r2SCAN meta-GGA run on ScIr6Ga5 [Immm] finished: Sc 3d contribution to N(E_F) in states per eV per Sc atom = 0.18, Ir 5d contribution to N(E_F) in states per eV per Ir atom = 0.41, Ga 4s contribution to N(E_F) in states per eV per Ga atom = 0.016, Ga 4p contribution to N(E_F) in states per eV per Ga atom = 0.090
r2SCAN meta-GGA run on Nb2Cr3Ru [P6_3/mmc] finished: Nb 4d contribution to N(E_F) in states per eV per Nb atom = 0.94, Cr 3d contribution to N(E_F) in states per eV per Cr atom = 0.94, Ru 4d contribution to N(E_F) in states per eV per Ru atom = 0.78
r2SCAN meta-GGA run on Zr2NbIn [P4/mmm] finished: Zr 4d contribution to N(E_F) in states per eV per Zr atom = 0.74, Nb 4d contribution to N(E_F) in states per eV per Nb atom = 0.98, In 5s contribution to N(E_F) in states per eV per In atom = 0.014, In 5p contribution to N(E_F) in states per eV per In atom = 0.29
r2SCAN meta-GGA run on Y5ZrZn6 [Cmmm] finished: Y 4d contribution to N(E_F) in states per eV per Y atom = 1.06, Zr 4d contribution to N(E_F) in states per eV per Zr atom = 1.05, Zn 3d contribution to N(E_F) in states per eV per Zn atom = 0.016
r2SCAN meta-GGA run on Gd2MgRhO6 [P2_1/c] finished: Gd 5d contribution to N(E_F) in states per eV per Gd atom = 0.022, Gd 4f contribution to N(E_F) in states per eV per Gd atom = 0.005, Rh 4d contribution to N(E_F) in states per eV per Rh atom = 0.67, O 2p contribution to N(E_F) in states per eV per O atom = 0.081
r2SCAN meta-GGA run on Cu2GeTe2S [Imm2] finished: Cu 3d contribution to N(E_F) in states per eV per Cu atom = 0.16, Ge 4s contribution to N(E_F) in states per eV per Ge atom = 0.051, Ge 4p contribution to N(E_F) in states per eV per Ge atom = 0.11, Te 5s contribution to N(E_F) in states per eV per Te atom = 0.007, Te 5p contribution to N(E_F) in states per eV per Te atom = 0.31, S 3p contribution to N(E_F) in states per eV per S atom = 0.12
r2SCAN meta-GGA run on Ca2HfPt4Ge3 [P-4m2] finished: Ca 3d contribution to N(E_F) in states per eV per Ca atom = 0.30, Hf 5d contribution to N(E_F) in states per eV per Hf atom = 0.74, Pt 5d contribution to N(E_F) in states per eV per Pt atom = 0.45, Ge 4s contribution to N(E_F) in states per eV per Ge atom = 0.048, Ge 4p contribution to N(E_F) in states per eV per Ge atom = 0.46
r2SCAN meta-GGA run on V3CrRh6 [P2_1/m] finished: V 3d contribution to N(E_F) in states per eV per V atom = 0.85, Cr 3d contribution to N(E_F) in states per eV per Cr atom = 0.58, Rh 4d contribution to N(E_F) in states per eV per Rh atom = 0.42
r2SCAN meta-GGA run on La3AuAl3Ge2 [P-62m] finished: La 5d contribution to N(E_F) in states per eV per La atom = 0.64, La 4f contribution to N(E_F) in states per eV per La atom = 0.083, Au 5d contribution to N(E_F) in states per eV per Au atom = 0.19, Al 3p contribution to N(E_F) in states per eV per Al atom = 0.33, Ge 4s contribution to N(E_F) in states per eV per Ge atom = 0.030, Ge 4p contribution to N(E_F) in states per eV per Ge atom = 0.26
r2SCAN meta-GGA run on Pd4Cu4Zn [I4/mmm] finished: Pd 4d contribution to N(E_F) in states per eV per Pd atom = 0.25, Cu 3d contribution to N(E_F) in states per eV per Cu atom = 0.12, Zn 3d contribution to N(E_F) in states per eV per Zn atom = 0.008
r2SCAN meta-GGA run on Mg2Co3Ga4 [Fmmm] finished: Co 3d contribution to N(E_F) in states per eV per Co atom = 0.50, Ga 4s contribution to N(E_F) in states per eV per Ga atom = 0.054, Ga 4p contribution to N(E_F) in states per eV per Ga atom = 0.26
r2SCAN meta-GGA run on Sc4RhAg [F-43m] finished: Sc 3d contribution to N(E_F) in states per eV per Sc atom = 0.99, Rh 4d contribution to N(E_F) in states per eV per Rh atom = 0.19, Ag 4d contribution to N(E_F) in states per eV per Ag atom = 0.040
r2SCAN meta-GGA run on Fe5RhIr2 [I4/mmm] finished: Fe 3d contribution to N(E_F) in states per eV per Fe atom = 0.30, Rh 4d contribution to N(E_F) in states per eV per Rh atom = 0.16, Ir 5d contribution to N(E_F) in states per eV per Ir atom = 0.14
r2SCAN meta-GGA run on La3Ru2Cu4 [C2/m] finished: La 5d contribution to N(E_F) in states per eV per La atom = 0.51, La 4f contribution to N(E_F) in states per eV per La atom = 0.052, Ru 4d contribution to N(E_F) in states per eV per Ru atom = 0.81, Cu 3d contribution to N(E_F) in states per eV per Cu atom = 0.17
r2SCAN+rVV10 run on Dy4Sb3 [I-43d] finished: Dy 5d contribution to N(E_F) in states per eV per Dy atom = 1.34, Sb 5s contribution to N(E_F) in states per eV per Sb atom = 0.009, Sb 5p contribution to N(E_F) in states per eV per Sb atom = 0.15
r2SCAN meta-GGA run on Zr2InSb3 [P-4m2] finished: Zr 4d contribution to N(E_F) in states per eV per Zr atom = 0.54, In 5s contribution to N(E_F) in states per eV per In atom = 0.044, In 5p contribution to N(E_F) in states per eV per In atom = 0.26, Sb 5s contribution to N(E_F) in states per eV per Sb atom = 0.013, Sb 5p contribution to N(E_F) in states per eV per Sb atom = 0.20
r2SCAN+U run on Cr2O3F [Imma] finished: Cr 3d contribution to N(E_F) in states per eV per Cr atom = 0.39, O 2p contribution to N(E_F) in states per eV per O atom = 0.29, F 2p contribution to N(E_F) in states per eV per F atom = 0.006
r2SCAN meta-GGA run on Sr3MgGa [Cmcm] finished: Sr 4d contribution to N(E_F) in states per eV per Sr atom = 0.62, Ga 4s contribution to N(E_F) in states per eV per Ga atom = 0.019, Ga 4p contribution to N(E_F) in states per eV per Ga atom = 0.94
r2SCAN meta-GGA run on Ti2VPd8 [C2/m] finished: Ti 3d contribution to N(E_F) in states per eV per Ti atom = 0.82, V 3d contribution to N(E_F) in states per eV per V atom = 1.55, Pd 4d contribution to N(E_F) in states per eV per Pd atom = 0.22
r2SCAN meta-GGA run on α-Pt12Si5 finished: Pt 5d contribution to N(E_F) in states per eV per Pt atom = 0.28, Si 3p contribution to N(E_F) in states per eV per Si atom = 0.21
r2SCAN meta-GGA run on Sc2Ag3Ga2 [Cmmm] finished: Sc 3d contribution to N(E_F) in states per eV per Sc atom = 1.04, Ag 4d contribution to N(E_F) in states per eV per Ag atom = 0.054, Ga 4s contribution to N(E_F) in states per eV per Ga atom = 0.035, Ga 4p contribution to N(E_F) in states per eV per Ga atom = 0.19
r2SCAN meta-GGA run on NbPtCu4 [F-43m] finished: Nb 4d contribution to N(E_F) in states per eV per Nb atom = 1.38, Pt 5d contribution to N(E_F) in states per eV per Pt atom = 0.44, Cu 3d contribution to N(E_F) in states per eV per Cu atom = 0.16
r2SCAN meta-GGA run on In2GaSn3 [Cmmm] finished: In 5s contribution to N(E_F) in states per eV per In atom = 0.14, In 5p contribution to N(E_F) in states per eV per In atom = 0.28, Ga 4s contribution to N(E_F) in states per eV per Ga atom = 0.11, Ga 4p contribution to N(E_F) in states per eV per Ga atom = 0.29, Sn 5s contribution to N(E_F) in states per eV per Sn atom = 0.077, Sn 5p contribution to N(E_F) in states per eV per Sn atom = 0.45
r2SCAN meta-GGA run on Y2AuGe2 [C2/m] finished: Y 4d contribution to N(E_F) in states per eV per Y atom = 0.77, Au 5d contribution to N(E_F) in states per eV per Au atom = 0.10, Ge 4s contribution to N(E_F) in states per eV per Ge atom = 0.026, Ge 4p contribution to N(E_F) in states per eV per Ge atom = 0.25